Calculated properties

crystal, case, theory, remark, NQCC C_Q for ¹⁷O [MHz]
amorphous InGaZnO4, "O atom (bonded to 3 Ga; 2.94 Å from the defect) at an O vacancy (charge +2; the missing O was bonded to 2 Ga and 1 Zn; nearest metals Ga at 2.3 Å, Zn at 2.6 Å, Ga at 3.0 Å, Ga at 3.4 Å and Zn at 3.4 Å)", HSE06 on r²SCAN geometries, such values missed their lab check; a learned potential made the glass, 5.21